First-principles data

* FePt3Pd3 (#8): PET-OMat-S (machine-learned potential) formation energy -0.11 eV per atom
* InAl2GaP3As (Pm): PBEsol formation energy -0.40 eV per atom
* In4NP2Sb (#156), P3m1 order with 10% unlike pairs: HSE06 (remark: doubtful: it includes the strain energy of another functional's geometry) formation energy 0.00 eV per atom
* Cd3Hg2ZnS6 (P3m1): LDA formation energy -0.55 eV per atom